Within r2SCAN, the hydrogen interstitial in Y4CaSb4Te (I4/m) is found to have a net cell magnetic moment change ΔM for one added H atom of 0.00 μ_B.
Cr3Cs8TeO16 (Pm) was studied in r2SCAN+U, where its volume per atom equals 21.9 Å^3/atom.
Al4Zn4Mg3Cu6Se16 (P1) was studied in r2SCAN, where its formation energy per atom equals -0.82 eV atom⁻¹.
Within r2SCAN+rVV10, Mg2Y2Si2Te (R-3m) is found to have a calculated density of 3.94 g/cc, an energy relative to competing phases of 22 meV/atom and a crystal binding energy relative to isolated atoms of 4.34 eV atom⁻¹.
Interstitial H in Ti9Nb9Zn17Ga37 (Immm) was studied in r2SCAN, where its binding energy E_b of one inserted H atom equals -1.27 eV, its lattice volume expansion due to a single hydrogen interstitial equals 5.3 Å3 and its net cell magnetic moment change ΔM for one added H atom equals 0.00 μ_B.
Within r2SCAN, Zn3Sr4Si3O13 (P-43n) is found to have a formation energy per atom of -2.75 eV atom⁻¹.
N3H12RbSn4Cl12 (P1) was studied in r2SCAN, where its volume per atom equals 21.4 Å^3/atom.
Within r2SCAN, AcAsS (P4mm) is found to have a calculated density of 6.92 g/cc, an energy relative to competing phases of 26 meV/atom and a crystal binding energy relative to isolated atoms of 4.99 eV atom⁻¹.
The hydrogen interstitial in SnMgCa3Te5 (P3m1) was studied in the study of a defect (r2SCAN+rVV10, against HSE06's band edges, with one trapped carrier's self-interaction removed), where its formation energy of the defect with the Fermi level at mid-gap, under growth conditions that favour it equals 0.32 eV.
ZrAlF7 (Cmme) was studied in r2SCAN, where its net spin moment equals 0.00 μB per atom.
Ta4PdS8 (P63/mmc) was studied in r2SCAN, where its calculated density equals 7.49 g/cc, its energy relative to competing phases equals -10 meV/atom, its crystal binding energy relative to isolated atoms equals 5.72 eV atom⁻¹ and its electronic DOS g(E_F) equals 0.46 per eV per atom.
Within r2SCAN+rVV10, AlSiO6As (P212121) is found to have a DOS effective mass of electrons m_de of 0.60 m0, a hole density-of-states effective mass of 11.39 m0, a minimum CB to CB+1 separation ΔE_min around the CBM of 0.37 eV, an electron effective mass in the lightest direction of 0.59 m0, an electron effective mass in the heaviest direction of 0.64 m0 and a magnitude of the exchange splitting of the conduction band edge of 0.00 eV.